DFT results

Within HISS, Ge<sub>13</sub>SiC<sub>2</sub> (Cm) (-3% uniaxial strain along [001], other dimensions held) (remark: doubtful: the k-points may have missed a band edge, or a crossing of bands) is found to have a calculated smallest valence-to-conduction band gap at the same k-point of 0.158 eV.